With PBEsol, we obtain for Sn in the Cu matrix at 375 °C a vacancy–solute binding energy of 0.367 eV, a relaxation volume V_rel of the solute atom of 10.0 Å³ and an effective attempt frequency of 3.15 THz.